Calculated properties

CaPt$_3$B$_2$ in #191 by r2SCAN meta-GGA => mean atomic volume 14.0 Å³/atom
Ni$_6$SnAs in #123 by HSE06 hybrid DFT (remark: doubtful: it includes the strain energy of another functional's geometry) => formation energy -0.15 eV/atom
MgNiO$_2$ in #47, under uniaxial strain of -1.5% in the [001] direction by DD-RSH-CAM => total magnetic moment per atom 0.00 μ_B/atom
corundum-type manganese(III) oxide by r2SCAN meta-GGA => formation energy -2.03 eV/atom; vs measured: Mn2O3 (phase not stated): formation enthalpy = -959.8 kJ/mol (298 K)
Zn$_2$Al$_2$S$_2$Se$_3$ in #164 by HSE06+D3 => mean atomic volume 21.2 Å³/atom
VTaO$_4$ in #22 by N12 (remark: not the ground state) => mean atomic volume 11.8 Å³/atom
NbVCo$_{10}$ in #12 by DFT (PBEsol) (remark: doubtful) => DOS within ~0.4 eV of E$_F$ 1.208 states/eV per atom, spin polarization near the Fermi level -31.63 %, max. Γ phonon freq. (computed cell) 290.4 1/cm, maximum spin magnetic moment on a single atom 1.268 μB, ΔH$_{mix}$ relative to VCo$_5$ (Cmmm) and NbCo$_5$ (Cmmm) 9.167 meV/atom
brownmillerite-type Sr$_2$In$_2$O$_5$, under uniaxial strain of +1% in the [001] direction by HISS => theoretical lowest direct bandgap 3.043 eV